Calculated properties

Compound; System; Theory; Remark; d(Rh–O) at the transition state for the bond being cleaved [Å]; O-H bond length in the transition state (forming bond) [Å]; Modulus of the imaginary harmonic frequency of the transition structure on a rigid slab [cm^-1]; q_ads(TS), net Bader charge [e]; Zero-point energy contribution to the forward activation barrier [eV]
reaction Rh(acac)* + H* → Rh* + Hacac* on Rh(211); Hacac: acetylacetone (enol), acac: acetylacetonate; rev-vdW-DF2; "the saddle is only one stage's, and another may be higher; DFT didn't follow the whole path"; 2.01; 1.53; 730; -0.21; -0.10